First-principles data

Crystal & Symmetry & Functional & Result \\
\hline
Zr4CoCu & P4/mmm & r2SCAN + spin-orbit coupling & magnetocrystalline anisotropy coefficient -0.22 MJ/m³; anisotropy energy E_ani -0.16 meV per magnetic atom \\
CrFe5Pt6 & Cmmm & r2SCAN + spin-orbit coupling & magnetocrystalline anisotropy coefficient 1.86 MJ/m³; anisotropy energy E_ani 0.32 meV per magnetic atom; μ₀H_a 4.7 T; magnetic hardness parameter 1.54; upper limit of the energy product 197 kJ/m³ \\
FeRh4Pt5 & Pmmm & r2SCAN + spin-orbit coupling & magnetocrystalline anisotropy coefficient 1.04 MJ/m³; anisotropy energy E_ani 0.94 meV per magnetic atom; μ₀H_a 4.3 T; magnetic hardness parameter 1.90 \\
V2Mn3Ga3 & Immm & r2SCAN + spin-orbit coupling & magnetocrystalline anisotropy coefficient 0.14 MJ/m³; anisotropy energy E_ani 0.019 meV per magnetic atom; μ₀H_a 0.95 T \\
LaCrAs2 & R-3m & r2SCAN + spin-orbit coupling & magnetocrystalline anisotropy coefficient 0.020 MJ/m³; anisotropy energy E_ani 0.011 meV per magnetic atom \\
VFe14Ga & Cmmm & r2SCAN + spin-orbit coupling & magnetocrystalline anisotropy coefficient 0.48 MJ/m³; anisotropy energy E_ani 0.038 meV per magnetic atom; μ₀H_a 0.59 T; magnetic hardness parameter 0.38; upper limit of the energy product 690 kJ/m³ \\
Sc5Co4Au & P4/mmm & r2SCAN + spin-orbit coupling & magnetocrystalline anisotropy coefficient -0.047 MJ/m³; anisotropy energy E_ani -0.012 meV per magnetic atom \\
RhPt3 & Pmmm & r2SCAN + spin-orbit coupling & magnetocrystalline anisotropy coefficient 1.02 MJ/m³; anisotropy energy E_ani 0.38 meV per magnetic atom; μ₀H_a 6.2 T \\
Co4Al & I4/m & r2SCAN + spin-orbit coupling & magnetocrystalline anisotropy coefficient 0.13 MJ/m³; anisotropy energy E_ani 0.011 meV per magnetic atom; μ₀H_a 0.24 T; magnetic hardness parameter 0.30; upper limit of the energy product 206 kJ/m³ \\
Co3Ni12Al & P4/mmm & r2SCAN + spin-orbit coupling & magnetocrystalline anisotropy coefficient 0.44 MJ/m³; anisotropy energy E_ani 0.034 meV per magnetic atom; μ₀H_a 1.2 T; magnetic hardness parameter 0.80; upper limit of the energy product 174 kJ/m³ \\
YMn3(BO3)4 & R3 & r2SCAN + spin-orbit coupling & magnetocrystalline anisotropy coefficient 0.17 MJ/m³; anisotropy energy E_ani 0.071 meV per magnetic atom; μ₀H_a 0.61 T; magnetic hardness parameter 0.66; upper limit of the energy product 99 kJ/m³ \\
HfTaCo2 & Cmcm & r2SCAN + spin-orbit coupling & magnetocrystalline anisotropy coefficient 0.14 MJ/m³; anisotropy energy E_ani 0.026 meV per magnetic atom; μ₀H_a 0.61 T; magnetic hardness parameter 0.74; upper limit of the energy product 62 kJ/m³ \\
ScNiPt6 & P4/mmm & r2SCAN + spin-orbit coupling & magnetocrystalline anisotropy coefficient 0.14 MJ/m³; anisotropy energy E_ani 0.11 meV per magnetic atom \\
Ti2Mn2Sn & Cmmm & r2SCAN + spin-orbit coupling & magnetocrystalline anisotropy coefficient 1.00 MJ/m³; anisotropy energy E_ani 0.27 meV per magnetic atom; μ₀H_a 4.6 T; magnetic hardness parameter 2.05; upper limit of the energy product 60 kJ/m³ \\
ScCoSn & P4/nmm & r2SCAN + spin-orbit coupling & magnetocrystalline anisotropy coefficient 0.054 MJ/m³; anisotropy energy E_ani 0.019 meV per magnetic atom \\
Mn5Pd6Ge & C2/m & r2SCAN + spin-orbit coupling & magnetocrystalline anisotropy coefficient 0.069 MJ/m³; anisotropy energy E_ani 0.015 meV per magnetic atom; μ₀H_a 0.62 T; magnetic hardness parameter 1.05; upper limit of the energy product 15 kJ/m³ \\